DFT results

When CoPd2Al3 (P4/mmm, No. 123) is calculated with r²SCAN with spin–orbit coupling, the magnetocrystalline anisotropy constant is -0.070 MJ/m³ and the magnetocrystalline anisotropy energy is -0.035 meV per magnetic atom.
We ran r²SCAN on osmium-189 Mössbauer spectra of Cs3Rb2OsO6 (C2/m, No. 12) and found that its quadrupole coupling eQV_zz at the Os site is 12.25 mm/s, its V_zz(Os) is 17.2 ×10²¹ V/m² and its EFG asymmetry (Os) is 0.27.
We ran r²SCAN on Rb2K2OsO4 (C2/m, No. 12) and found that its V_zz(Os) is 31.0 ×10²¹ V/m², its EFG asymmetry (Os) is 0.05, its absolute value of the nuclear quadrupole coupling constant of osmium is 644 MHz and its highest NQR transition frequency for Os is 322 MHz.
When Ni2IrTe4 (C2/m, No. 12) is calculated with r²SCAN, the V_zz(Ir) is -4.51 ×10²¹ V/m² and the EFG asymmetry (Ir) is 0.25.
We ran r²SCAN with spin–orbit coupling on InTe2Se (P21/m, No. 11) (remark: The undoped crystal's own electrons and holes change the coefficient by 10 μV/K or more up to 10²¹ per cm³ at 300 K, up to 10²¹ at 600 K and up to 10²¹ at 900 K, and the second set's often at heavier doping and lower temperature too. Those values, of which some even have their sign reversed, hang on the overlap, and on giving electrons and holes the same relaxation time. r2SCAN can close a real gap) and found that its σ/τ (no doping, third principal direction, T = 300 K) is 1.6 ×10¹⁸ per Ω m s, its σ/τ (no doping, third principal direction, T = 600 K) is 1.6 ×10¹⁸ per Ω m s and its σ/τ (no doping, third principal direction, T = 900 K) is 1.9 ×10¹⁸ per Ω m s.
When Y4AuPTe2 (P2/m, No. 10) is calculated with r²SCAN+rVV10, the V_zz(Au) is -25.0 ×10²¹ V/m², the EFG asymmetry (Au) is 0.25, the absolute value of the nuclear quadrupole coupling constant of gold is 331 MHz and the highest NQR transition frequency for Au is 167 MHz.
When a neutral Hf vacancy in ordered Hf0.5Zr0.5Au (P4mm, No. 99) (μ_Hf at the Hf-rich limit) is calculated with r²SCAN (remark: ends as Au on Hf's site, 3.3 Å from a vacancy of Au), the formation energy E_f is 3.06 eV.
We ran HSE06 with spin–orbit coupling on conduction-band electrons in tysonite LaF3 (P-3c1, No. 165) (remark: The electrons are so heavy that they may hop rather than move in bands, which the calculation assumes) and found that its 300 K Seebeck coefficient when doped to 1e+18 carriers per cubic centimeter is -821 uV/K, its 300 K Seebeck coefficient when doped to 1e+19 carriers per cubic centimeter is -622 uV/K, its 300 K Seebeck coefficient when doped to 1e+20 carriers per cubic centimeter is -424 uV/K and its 300 K Seebeck coefficient when doped to 1e+21 carriers per cubic centimeter is -224 uV/K.
We ran r²SCAN on iridium-193 Mössbauer spectra of MgNbNiIr (F-43m, No. 216) and found that its electric quadrupole splitting at the iridium nucleus is 0.17 mm/s, its V_zz(Ir) is 1.11 ×10²¹ V/m² and its EFG asymmetry (Ir) is 0.00.
When Zr4FeAu (P4/mcc) is calculated with r²SCAN, the V_zz(Au) is 2.51 ×10²¹ V/m², the EFG asymmetry (Au) is 0.00, the absolute value of the nuclear quadrupole coupling constant of gold is 33.2 MHz and the highest NQR transition frequency for Au is 16.6 MHz.
We ran r²SCAN with spin–orbit coupling on V4W3Fe (P4/mmm) and found that its magnetocrystalline anisotropy constant is -2.13 MJ/m³ and its magnetocrystalline anisotropy energy is -0.50 meV per magnetic atom.
We ran r²SCAN on Ba2As6O11 (P1, No. 1) and found that its O rms displacement from equilibrium along a, ⟨u_a²⟩^(1/2), at 298 K is 0.136 Å, its RMS atomic displacement (O, b axis, 298 K) is 0.147 Å and its root-mean-square displacement of oxygen along the c axis at 298 K is 0.158 Å.
We ran DD-RSH-CAM on an O vacancy in pseudowollastonite (CaSiO3) (C2/c, No. 15) (Wyck. 8f, x/a = 0.15, y/b = 0.15, z/c = 0.19) (remark: further charges may be stable) and found that its (2+/+) CTL above the VBM is 4.45 eV and its (2+/+) CTL below the CBM is 4.49 eV.
When MnPt5Ga (P4/mmm, No. 123) is calculated with r²SCAN with spin–orbit coupling, the m_L(Mn) with spins along the c direction is 0.035 μ_B, the m_L(Ga) with spins along the c direction is -0.003 μ_B, the Mn orbital moment for magnetization along the a axis is 0.028 μ_B and the Ga orbital moment for magnetization along the a axis is 0.001 μ_B.
When a substitutional Pb impurity at the Bi site in Bi3(TeO6)(BO3) (P63, No. 173) is calculated with r²SCAN with HSE06 band edges (remark: further charges may be stable), the (+/-) CTL above the VBM is 1.11 eV and the (+/-) CTL below the CBM is 2.92 eV.
When amorphous Al0.7Sc0.3O1.5 on monolayer MoTe2 is calculated with r²SCAN (remark: a learned potential made the glass; this method failed its lab check), the ρ (insulator) is 3.174 g/cm³ and the insulator ε_∞ is 3.107.
We ran r²SCAN on BaCa3Ir (Pm-3m, No. 221) and found that its V_zz(Ba) is -0.71 ×10²¹ V/m², its EFG asymmetry (Ba) is 0.00, its absolute value of the nuclear quadrupole coupling constant of barium is 4.03 MHz, its highest NQR transition frequency for Ba is 2.01 MHz and its EFG asymmetry (Ca) is 0.03.
When ordered Fe3Ge0.5Si0.5 (P4/mmm, No. 123) is calculated with r²SCAN, the real part of the relative permittivity at 633 nm is 0.19.
When a substitutional Ni impurity at the Mg site in karrooite (MgTi2O5) (Cmcm, No. 63) (defect formation energy minimized over growth conditions) is calculated with r²SCAN with HSE06 band edges, the formation energy (E_F = E_g/2) is 0.32 eV.
When Fe2ZnGa (P4/mmm, No. 123) is calculated with r²SCAN with spin–orbit coupling, the magnetocrystalline anisotropy constant is -0.66 MJ/m³ and the magnetocrystalline anisotropy energy is -0.10 meV per magnetic atom.
We ran r²SCAN on Ba2CoN2 (I4/mmm, No. 139) and found that its electron effective mass in the ab plane is 1.6 m0 and its electron effective mass along c is 4.9 m0.
When La3PN (P21/m, No. 11) is calculated with r²SCAN+rVV10, the formation energy per atom is -1.28 eV/atom.
We ran r²SCAN+rVV10 on Ba2IrAgN (P4/mmm, No. 123) and found that its absolute value of the nuclear quadrupole coupling constant of iridium is 1145 MHz and its highest NQR transition frequency for Ir is 572 MHz.
We ran r²SCAN with HSE06 band edges on a Sc vacancy in Sc2WO6 (P42/mnm, No. 136) and found that its unpaired electron count at charge +1 is 0.00, its unpaired electron count at charge 0 is 1 and its unpaired electron count at charge -1 is 0.00.